DFT results

When a 2D form of PoHgSe<sub>2</sub> [C2/m, no. 12] (N = 2 layers) is calculated with HSEsol, the ionization energy is 5.28 eV.
We ran MS1 on the (110) surface of CaMoO4 [I41/amd] (7.8 Å film) and found that its ionization energy is 7.75 eV.
When the (11-20) surface of LaCu2InO4 [P-3m1] (5.4 Å film) is calculated with r2SCAN+rVV10, the ionization energy is 4.08 eV.
We ran DFT-PBEsol on the (001) surface of Cs2VF4 [I4/mmm] (14.6 Å film) (remark: not the ground state; doubtful: the result may have an error that comes from the set-up or the analysis) and found that its ionization energy is 1.31 eV.
We ran TASK on the InScSe<sub>2</sub> (11-20) surface [R-3m, no. 166] (film 3.9 angstroms in thickness) and found that its ionization energy is 5.79 eV.
We ran sX-LDA on the GeSi<sub>2</sub> (001) surface [Pmna, no. 53] (H-capped slab of thickness 11.0 Å) and found that its ionization energy is 4.97 eV.
We ran DFT (LDA) on the AlGa<sub>3</sub>N<sub>2</sub>P<sub>2</sub> (11-20) surface [R3m, no. 160] (film 5.3 angstroms in thickness) and found that its ionization energy is 5.37 eV.
When the V<sub>2</sub>BiYO<sub>8</sub> (100) surface [I-4m2, no. 119] (film 7.2 angstroms in thickness) is calculated with SOGGA, the ionization energy is 7.17 eV.
When the Cd<sub>2</sub>Rb<sub>2</sub>OSe<sub>2</sub> (010) surface [C2/m, no. 12] (film 6.4 angstroms in thickness) is calculated with DFT-PBEsol, the ionization energy is 4.52 eV.
When the RuSr<sub>3</sub>C<sub>4</sub> (010) surface [C2/m, no. 12] (film 3.7 angstroms in thickness) is calculated with r2SCAN+SOC, the ionization energy is 1.99 eV.
When the Hg<sub>2</sub>SiS<sub>4</sub> (101) surface [I-42m, no. 121] (film 15.1 angstroms in thickness) is calculated with DFT-r2SCAN, the ionization energy is 6.44 eV.
We ran DFT-HSE06 on the ZnCdSSe (100) surface [Pmn2<sub>1</sub>, no. 31] (film 14.2 angstroms in thickness) and found that its ionization energy is 6.46 eV.
We ran HISS on the ScYN<sub>2</sub> (001) surface [I4<sub>1</sub>/amd, no. 141] (film 13.9 angstroms in thickness) and found that its ionization energy is 4.03 eV.
We ran DFT-HSE06 on the Ca<sub>6</sub>SeTe<sub>5</sub> (010) surface [C2/m, no. 12] (film 6.6 angstroms in thickness) and found that its ionization energy is 4.47 eV.
We ran HISS on the (100) surface of CaAg2SiSe4 [I222] (7.0 Å film) and found that its ionization energy is 6.42 eV.
When the (010) surface of Ca2ZnNAs [P21/m] (3.8 Å film) is calculated with DFT-HSE06, the ionization energy is 3.04 eV.
We ran DFT-r2SCAN on the CaBa<sub>2</sub>S<sub>3</sub> (100) surface [Immm, no. 71] (film 8.6 angstroms in thickness) and found that its ionization energy is 4.14 eV.
We ran TM on the Si<sub>2</sub>CGe (100) surface [Fmm2, no. 42] (film 5.2 angstroms in thickness) and found that its ionization energy is 4.93 eV.
We ran DFT-PBEsol on a thin film exposing the (101) face of calcium chloride (approx. thickness 14 Å, F instead of the outermost Cl) and found that its ionization energy is 5.92 eV.
When the SnGe<sub>3</sub>Se<sub>3</sub>Te (11-20) surface [R3m, no. 160] (film 6.1 angstroms in thickness) is calculated with DFT-HSE06, the ionization energy is 5.18 eV.
We ran r2SCAN+rVV10+SOC on the (010) surface of ScIn2N3 [Immm] (11.6 Å film) and found that its ionization energy is 4.27 eV.
When the Al<sub>2</sub>BAs<sub>3</sub> (100) surface [Imm2, no. 44] (film 11.2 angstroms in thickness) is calculated with MS-B86bl, the ionization energy is 5.21 eV.
We ran SCAN+rVV10 on the gallium(III) arsenide (100) surface [P4<sub>2</sub>/mnm, no. 136] (film 17.3 angstroms in thickness) and found that its ionization energy is 5.22 eV. In the lab, GaAs (F-43m) shows an ionisation energy of 5.66 eV (single crystal, (100) face, S-passivated surface, not clean, UPS).
When the PtSiS (100) surface [Pca2<sub>1</sub>, no. 29] (film 11.5 angstroms in thickness) is calculated with EV93, the ionization energy is 4.60 eV.